According to PBEsol, PbMgS2 in R3m (at 6 GPa) (remark: doubtful) has a hole effective mass (harmonic mean over directions) of 0.675 m_e.
According to PBE, a two-dimensional structure of ZrS$_2$ (in-plane ε$_{xx}$ = ε$_{yy}$ = +1%) has an ionization potential (IP) of 6.5 eV.
At the PBE level, Li$_2$TaNbSe$_6$ in R3 shows an average volume per atom of 23 Å3/atom.
At the r2SCAN level, Rb$_2$Fe$_2$Zn$_4$O$_7$ in P4$_2$/mnm shows a net spin moment of 0.0 Bohr magnetons per atom.
At the PBE level, CrFeSi in P2$_1$/m shows a highest spin moment of any atom of 1.830 μB.
According to LDA, AgAlTe$_2$ in R$\bar{3}$m (remark: doubtful: it includes the strain energy of another functional's geometry) has a ΔH$_f$ of -0.2 eV per atom.
According to r2SCAN, anatase HfO$_2$ in I4$_1$/amd (remark: doubtful) has a hole effective mass (harmonic mean over directions) of 1.109 m_e.
According to PBE, MgAg$_4$Cd$_2$Sn in R$\bar{3}$m (-1% [0001] uniaxial strain) has an average volume per atom of 20 Å3/atom.
At the PBEsol level, In2Al3P5 in Imm2 (+2% biaxial strain in the (100) plane) (remark: without LO-TO splitting) shows an ω$_{max}$(Γ) of 421 1/cm.
According to PBEsol, a sheet of SnSb2Te4 (+2% biaxial strain in its plane) has an energy relative to the unstrained structure of 5.119 meV/atom and a mean in-plane 2D stress (positive = tensile) of 1.950 N/m.
At the PBE+D3(BJ) level, WMoS$_2$Te$_2$ in P$\bar{6}$m2 shows a ΔH$_f$ of -0.6 eV per atom.
At the SevenNet-l3i5 (machine-learned potential) level, KScPb$_2$O$_6$ in Amm2 shows a wavenumber of the lowest-lying optical phonon at the Brillouin zone centre (negative if imaginary) of -66.91 1/cm.